Within PBE, ZnCd₃Se₄ (P4̄3m, #215) is found to have a conduction-band effective mass of 0.06 m0.